DFT results

Ca2Ir2Ge in Immm by DFT (r2SCAN) → formation energy -0.64 eV per atom
Ti6Si2C in P-62m by DFT (r2SCAN) → formation energy -0.69 eV per atom
BaPt2Au in R-3m by DFT (PBEsol) → formation energy -0.52 eV per atom
SrPtH3 in C2/c by r²SCAN+rVV10 → formation energy -0.66 eV per atom
La9Ce3N13 in R3 by DFT (r2SCAN) → formation energy -1.50 eV per atom
Ta4CN in C2/m by DFT (r2SCAN) → formation energy -0.83 eV per atom
alpha-GaLiO2 by r²SCANh → formation energy -2.20 eV per atom
Nb6C5H in C2/m by DFT (r2SCAN) → formation energy -0.65 eV per atom
ZnAl2Zr7N11 in Pm by DFT (r2SCAN) → formation energy -1.64 eV per atom
CuSi2BAs4 in I-4 by DFT (r2SCAN) → formation energy -0.04 eV per atom
MoTaAs2 in P-6m2 by DFT (r2SCAN) → formation energy -0.41 eV per atom
Al2W2Ti3Hf in Pn-3m by DFT (PBEsol) → formation energy -0.19 eV per atom
Ir6La4O19 in I23, spin-unpolarized by DFT (r2SCAN) → formation energy -1.89 eV per atom
CsAu2Zn in R-3m by DFT (r2SCAN) → formation energy -0.30 eV per atom
KTlIn2Se4 in I422 by r²SCAN+rVV10 → formation energy -0.89 eV per atom
Ta3Sr2NaO9 in P-3c1 by DFT (r2SCAN) → formation energy -3.07 eV per atom
AgRb2AsSe4 in Fddd by r²SCAN+rVV10 → formation energy -0.68 eV per atom
SrCaSn2O6 in R-3 by hybrid DFT (HSE06) → formation energy -2.26 eV per atom
BiNdTe in P4/nmm by r²SCAN+rVV10 → formation energy -1.31 eV per atom
In2BaO3 in P6322 by DFT (r2SCAN) → formation energy -1.92 eV per atom
BaCd17Pb in R3m by DFT (r2SCAN) → formation energy -0.09 eV per atom
HfTi2Cu in P4/mmm by DFT (r2SCAN) → formation energy 0.06 eV per atom
La3AgIn2Se8 in I-42d by DFT (r2SCAN) → formation energy -1.50 eV per atom
SnNiZr half-Heusler by r²SCAN+rVV10 → formation energy -0.77 eV per atom